Computed values

Q: What does r2SCAN+rVV10//rev-vdW-DF2 give for Ir(C2H4)2Cp adsorbed on Ir(111) precovered with 7.4 O per nm² (lateral cell area: 1.61 nm²) (remark: the same calculation in rev-vdW-DF2 missed its lab check on clean surfaces)?
A: The formation energy (against Ir(C2H4)2Cp(g)) is -1.81 eV and the ΔE$_{ads}$ relative to the clean surface (positive = weaker adsorption) is -0.41 eV.

Q: What does HISS give for La on Hf's site near the interface of amorphous HfO2 on amorphous SiO2 (0.4 Å into the amorphous SiO2 from interface 2, at a site bonded to 7 O, Fermi level at the VBM of amorphous HfO2, against double hcp La and hcp Hf) (remark: one site in one model; a hybrid's energy for a metal is a doubtful reference; not checked against measurements)?
A: The defect formation energy in charge state -1 is 3.73 eV.

Q: What does r2SCAN+rVV10//rev-vdW-DF2 give for Rh(cyclo[C(CH$_{2}$)CHCHCHCH]) adspecies on the (100) surface of rhodium (remark: the same calculation in rev-vdW-DF2 missed its lab check; an adsorbate's ring lies on the surface, and has nearly left its metal)?
A: The formation energy with Rh(s), CH$_{4}$(g) and H$_{2}$(g) as reference states is 5.14 eV.

Q: What does HISS give for In on the As site near the interface of HfO$_{2}$ on In-terminated InAs(001) (1.1 Å into the InAs from interface 2, the lower cation-terminated (001) face of InAs against HfO2, at a site bonded to 4 In, Fermi level at the VBM of InAs, against tetragonal In and grey As) (remark: one site in one model; includes a wider rearrangement of the stack; not converged with the cell's size; a hybrid's energy for a metal is a doubtful reference; not checked against measurements)?
A: The defect formation energy in charge state +4 is 0.17 eV, the defect formation energy in charge state +3 is 1.17 eV and the defect formation energy in charge state +2 is 1.23 eV.